Calculated properties

When one nitrogen atom introduced into the amorphous Ru50Ta50 structure (mean over cells, at the highest saddle of the easiest endless path) is calculated with r2SCAN (remark: a learned potential made the glass), the distance from N to the nearest host atom is 2.00 Å and the coordination number of N is 4.7.